Computed values

trigonal Ag2IrY3 (#164) was studied in PET-OMat-S (machine-learned potential), where its Hill shear modulus equals 32.26 GPa, its E_Hill equals 85.73 GPa, its elastic stiffness c11 equals 128.4 GPa, its elastic stiffness c12 equals 69.52 GPa, its elastic stiffness c13 equals 54.80 GPa and its elastic stiffness c33 equals 135.0 GPa.